First-principles data

We ran a dielectric-dependent hybrid with spin–orbit coupling on the β-AlIn0.25Ga0.75O3/β-Al1.25Ga0.75O3 heterojunction, strained to β-Al1.25Ga0.75O3 (001) (remark: this method failed a lab check: barrier for holes) and found that its hole barrier from the first layer into the second is 0.111 eV.

When TiN(001) bonded to YTaO4(−111) is calculated with r2SCAN+rVV10 (remark: this method failed a lab check: a work of adhesion's change between two substrates), the work of separation is 1.29 J/m², the work of adhesion (at most twice the metal's surface energy) is 1.29 J/m² and the contact angle is 106 degrees.

When P63/mmc PdTe(10-10) deposited on P42/mnm RuIn3(101) is calculated with r2SCAN+rVV10, the shortest distance across is 2.59 Å and the interface dipole is 0.73 eV.

When Ni3Ta on top of ZrO2 is calculated with r2SCAN with HSE06 band edges (remark: a learned potential made the glass; doubtful), the hole barrier is 3.651 eV.